First-principles data

According to rev-vdW-DF2, the band of the bend of NH bonded to three Ga (the higher in wavenumber of 2 such; one mode per cell) at the reacting site before the step N-H* + SiMe3(NMe2) → N-SiMe3* + HNMe2 on GaN(10-10) surface with each top-layer Ga capped by one NH2 and each top-layer N by one H (simulation cell of 1.0 nm²) has a harmonic wavenumber of 1025 cm-1.
At the DD-r2SCAN level, C on O's site in hexagonal La2O3 [P-3m1] (net spin 1 μB at charge -1 and 0 μB at charge -2) (remark: such values missed their lab check) shows a vertical emission energy if radiative (electron capture at charge -1) of 1.06 eV and a vertical photoionization energy (electron release from charge -2) of 2.54 eV.
At the rev-vdW-DF2 level, Zr(CH3)F3 at Al-terminated ZrAl3(110) (D0₂₃ phase) shows a shortest bond from adsorbate Zr to surface Zr of 2.90 Å, a shortest bond from adsorbate Zr to surface Al of 2.92 Å, a shortest bond from adsorbate C to surface Al of 2.19 Å, a shortest bond from adsorbate F to surface Al of 1.89 Å, a Zr-C bond length within the adsorbate of 2.39 Å and a longest C-H bond length within the adsorbate of 1.11 Å.
According to LAK on r2SCAN geometries, an O atom (neighbours Ga at 1.80 Å (which has 4 O), Ga at 1.82 Å (3 O); 2.64 Å from the defect) at an O vacancy (charge 0; the missing O was bonded to 1 In and 2 Ga; nearest metals Ga at 1.3 Å, Ga at 1.8 Å, In at 2.4 Å, Ga at 3.3 Å and Ga at 3.6 Å) in amorphous In-Ga-O with In:Ga = 1:5 (remark: such values missed their lab check; a learned potential made the glass; the sign means little, as η is near 1) has a quadrupole coupling C_Q of ¹⁷O of 3.83 MHz and a field-gradient asymmetry η of 0.90.
According to HSE06 on r2SCAN geometries, a Ga atom (bonded to 4 O; 3.22 Å from the defect) at an O vacancy (charge +2; the missing O was bonded to 2 Ga and 1 Zn; nearest metals Zn at 1.9 Å, Ga at 2.5 Å, Ga at 2.8 Å, Ga at 2.8 Å and Ga at 3.2 Å) in amorphous Ga-Zn-O with Ga:Zn = 2:1 (remark: such values missed their lab check; a learned potential made the glass) has a quadrupole coupling C_Q of ⁷¹Ga of 15.5 MHz.
At the hybrid DFT (HSE06) level, C on O's site next to F on O's site in alpha-Al2O3 [R-3c] (charge 0, spin 1/2, about C1 symmetry, nucleus: C with 4 Al at 1.90 to 1.97 Å, part of the defect and with the most spin) shows an isotropic ¹³C hyperfine coupling a of 32.9 MHz, an axial ¹³C hyperfine coupling b (A∥ = a + 2b) of 64.9 MHz, a net spin on the atom (in its Voronoi cell) of 0.731 electrons, a net s spin on the atom (in its PAW sphere) of 0.017 electrons and a net p spin on the atom (in its PAW sphere) of 0.363 electrons.
At the PBE0-D3(BJ)/SMD//B3LYP-D4 level, Ge–O bond cleavage of the Ge(GeH3)(OH)2–OGeH3 cluster (native GeOx model) by HF2⁻ in water (3 additional explicit water molecules, 1 M etchant, associative mechanism) (remark: this method missed its lab check) shows a Gibbs energy of the reactant complex relative to the separated reactants (25 °C) of 13.8 kJ/mol, a Gibbs energy of the first transition state relative to the separated reactants (Ge-F forms, 25 °C) of 43.7 kJ/mol, a Gibbs energy of the intermediate relative to the separated reactants (adduct, 25 °C) of 38.0 kJ/mol, a Gibbs energy of the second transition state relative to the separated reactants (Ge-O breaks and H transfer, 25 °C) of 49.3 kJ/mol and a Gibbs energy of the product complex relative to the separated reactants (25 °C) of 26.2 kJ/mol.
At the DFT (r2SCAN) level, Zr migration by the vacancy mechanism in MoN [Pnma] (on Mo's site, paired with a vacancy of Mo, axes b < c < a, rich limits set by the pure elements or spontaneous vacancies, ignoring other compounds) (remark: this method missed its lab check; the perfect host can distort, which makes this less sure; a structure wasn't relaxed in its final electronic state; diffusion in real samples may be far faster) shows an activation energy of diffusion with equilibrium vacancies (Mo-rich) of 3.57 eV and an activation energy of diffusion with equilibrium vacancies (N-rich) of 2.54 eV.